We ran DFT-r2SCAN on Ar at an interstitial site in zircon-type ZrSiO4 (remark: the guest may have taken a host atom's site) and found that its shortest Ar–Zr bond length, q = +2 is 2.52 Å.